N12-SX run on SnRhTa (#216) finished: theoretical band gap E_g = 1.75 eV
r²SCAN+rVV10 run on Pd4Ga (Cmmm) finished: ΔH_f = -0.32 eV per atom
r²SCAN run on arsenopyrite FeAsS, at a pressure of 4.5 GPa finished: polycrystalline shear modulus in the Voigt-Reuss-Hill approximation = 138.7 GPa, polycrystalline Young's modulus (Hill) = 329.0 GPa, Poisson's ratio ν_H in the Hill approximation = 0.186, speed of sound (longitudinal, polycrystalline) = 7.430 km s⁻¹, polycrystalline transverse sound velocity = 4.614 km s⁻¹
PBEsol run on Al5P2As2Sb (I-4m2) (remark: doubtful) finished: directionally averaged hole effective mass (harmonic mean) = 0.392 m0